First-principles data

When Ni/Os(0001) (single adatom, B step, triangular microfacet) is calculated with GGA-PBEsol, the energy change on moving from the terrace to the foot of the step is -0.554 eV. We ran r²SCAN+rVV10 on a lone Nb adatom at a square-microfaceted A step on Cu(111) (remark: the adatom is metastable, as it's lower once it enters or rearranges the surface) and found that its energy change on moving from the terrace to the foot of the step is -1.018 eV. We ran r²SCAN+rVV10 on a single Ag adatom at a B step (with a triangular microfacet) of Ir(111) (remark: the program warned about an electronic state) and found that its energy change on moving from the terrace to the foot of the step is -0.547 eV. We ran GGA-PBEsol on a single Cr adatom at a B step (with a triangular microfacet) of Ru(0001) (remark: functionals disagree on its spin) and found that its energy change on moving from the terrace to the foot of the step is -0.520 eV. We ran RPBE on a lone Zn adatom at a square-microfaceted A step on Pd(111) (remark: the slab's magnetism may be an artefact) and found that its energy change on moving from the terrace to the foot of the step is -0.645 eV. We ran RPBE on Mo/Ti(0001) (single adatom, B step, triangular microfacet) (remark: the adatom is metastable, as it's lower once it enters or rearranges the surface) and found that its energy change on moving from the terrace to the foot of the step is -1.036 eV. When a single Ni adatom at a close-packed step of V(110) is calculated with GGA-PBEsol (remark: the adatom is metastable, as it's lower once it enters or rearranges the surface), the energy change on moving from the terrace to the foot of the step is -0.552 eV. When a lone Zr adatom at a square-microfaceted A step on Al(111) is calculated with RPBE (remark: the adatom is metastable, as it's lower once it enters or rearranges the surface), the energy change on moving from the terrace to the foot of the step is -1.110 eV.